DFT results

* AuSe (gold monoselenide) (C2/m, #12): r2SCAN+D4 mass per unit volume 9.56 g cm⁻³, decomposition energy ΔE_d (compound minus competing phases) -70 meV atom⁻¹
* Ti2CoGa8 (P4/mmm, #123): DFT-r2SCAN mass per unit volume 7.13 g cm⁻³, decomposition energy ΔE_d (compound minus competing phases) 22 meV atom⁻¹, cohesive energy 3.67 eV per atom, DOS(E_F) 0.36 per eV per atom
* SrBiO2I (Cmmm): DFT-r2SCAN mass per unit volume 6.46 g cm⁻³, decomposition energy ΔE_d (compound minus competing phases) 11 meV atom⁻¹, cohesive energy 4.21 eV per atom
* RbGeCl3 (P21/m): r2SCAN+rVV10 mass per unit volume 2.97 g cm⁻³, decomposition energy ΔE_d (compound minus competing phases) -28 meV atom⁻¹, cohesive energy 3.33 eV per atom
* Bi2CuFeO6 (R3, #146): r2SCAN+U mass per unit volume 8.70 g cm⁻³, decomposition energy ΔE_d (compound minus competing phases) 40 meV atom⁻¹
* Ni2RhPt2 (P4mm, #99): DFT-r2SCAN mass per unit volume 15.31 g cm⁻³, decomposition energy ΔE_d (compound minus competing phases) 20 meV atom⁻¹, cohesive energy 5.31 eV per atom, DOS(E_F) 1.15 per eV per atom
* YAlO3 (R-3c): DFT-r2SCAN mass per unit volume 5.39 g cm⁻³, decomposition energy ΔE_d (compound minus competing phases) 26 meV atom⁻¹, cohesive energy 6.86 eV per atom [measured: YAlO3 (perovskite, Pnma): density = 5.35 g/cm³ (from unit-cell volume)]
* ReO3F (Cmc21): r2SCAN+rVV10 mass per unit volume 5.93 g cm⁻³, cohesive energy 5.32 eV per atom